DFT results

crystal & symmetry & method & crystal density [g/cm3] & energy above the convex hull of competing phases [meV/atom] & cohesive energy of the solid [eV/atom] \\
\hline
TaNbO5 & I41md & DFT-r2SCAN & 6.08 & 11 & 7.06 \\